First-principles data

[r2SCAN] Sn2Au3Ca3 in Cmcm, No. 63: colour CIELAB (L*) = 80, colour CIELAB (a*) = -1, colour CIELAB (b*) = 5, colour CIELAB (C*) = 5